DFT results

PBEsol at r2SCAN's lattice run on α-Al2O3, chlorine atom occupying an oxygen lattice site next to interstitial oxygen, charge +1, C1 symmetry (remark: the structure may be metastable in r2SCAN) finished: oxygen–oxygen bond distance in the defect centre = 1.416 Å
r2SCAN+rVV10 run on Ir(111), with a quarter layer of O in fcc hollows (2×2), O atom (bonded to O, and to 2 Ir of the surface) of intact adsorbed O3, coverage 0.98 per nm² (remark: at best metastable, as a reacted form is lower) finished: O-O bond distance = 1.38 Å, closest O–Ir contact distance to the surface = 2.15 Å, length of the longest bond from oxygen to surface iridium = 2.16 Å, Δz above the uppermost heavy atom of the adsorbate-free surface = 0.6 Å
r2SCAN run on beta-Ga2O3 (space group C2/m), interstitial oxygen next to interstitial oxygen, charge -2, Ci symmetry finished: oxygen–oxygen bond distance in the defect centre = 1.421 Å, total magnetic moment (spin contribution) = 0 Bohr magnetons
r2SCAN+rVV10 run on α-cristobalite SiO2(101) with OSiMe3 and OH coverages of 2.4 and 2.4 nm⁻², O atom (in O3; bonded to O, and to C of the surface; accepting an H bond from O) of reacted O3 (turned into CH3O3 (with CH3 from the slab, on Si)), coverage 0.61 per nm² (remark: one of several forms of this termination; other products may be lower) finished: O-O bond distance = 1.41 Å, distance from adsorbate O to the bonded surface C atom = 1.43 Å, d(H···A) of the H-bond accepted from O = 2.04 Å, Δz above the uppermost heavy atom of the adsorbate-free surface = -1.0 Å
r2SCAN run on monoclinic HfO2 (space group P2_1/c), interstitial oxygen next to interstitial oxygen, charge +1, at a 3-fold site of O, C1 symmetry finished: d_min(O–O) at the defect = 1.401 Å, bond length O-O (the 2nd shortest at the defect) = 1.481 Å, total magnetic moment (spin contribution) = 1 Bohr magnetons